palladium platinum phosphide (PdPtP) (P-62m) / PET-OMat-S (machine-learned potential) / formation energy from the elements -0.39 eV per atom
ruthenium platinum cobalt silicide (RuPtCo4Si6) (I-42m) / GGA-PBE (remark: doubtful: it includes the strain energy of another functional's geometry) / formation energy from the elements -0.26 eV per atom
intermetallic Fe2MnNi (P2/m) / GGA-PBE (remark: not the ground state) / crystallographic density D_x 8.602 g/cm³ / nearest-neighbor distance averaged over all atoms 2.468 Å / a-axis lattice constant 4.319 Å / length of lattice vector b 2.468 Å / unit-cell parameter c 4.326 Å / β angle of the conventional unit cell 109.4 degrees
mercury zinc selenide (HgZnSe2) (P3m1) / GGA-PBE / formation energy from the elements -0.42 eV per atom
SnGeSi2O8 (P1), (001) plane strained biaxially by -1.5% / PET-OMat-S (machine-learned potential) / V/N 16.8 A^3/atom
tin tungsten oxide (SnWO5) (I4mm) / GGA-PBE / a-axis lattice constant 5.342 Å / unit-cell parameter c 9.379 Å / crystallographic density D_x 4.746 g/cm³ / nearest-neighbor distance averaged over all atoms 1.872 Å
bismuth iron aluminum oxide (Bi2FeAlO6) (R3) / HSEsol (remark: not the ground state) / magnetic moment per atom 0.50 μB/atom
cobalt tantalum nitride (CoTaN2) (P-6m2) / PET-OMat-S (machine-learned potential) (remark: without LO-TO splitting) / ω_max(Γ) 612 cm-1
tantalum niobium nitride (Ta2NbN3) (R32), (10-10) plane strained biaxially by +0.8% / SevenNet-l3i5 (machine-learned potential) / V/N 11.1 A^3/atom
millerite (NiS) / RPBE / density of states within about 0.2 eV of the Fermi energy 0.518 states/eV per atom
zirconium niobium nitride (ZrNbN2) (P4/mmm) / WC / V/N 11.2 A^3/atom
Ti2Te3S, sheet, +3% biaxial strain in its plane / WC / calculated VBM–CBM gap 0.00 eV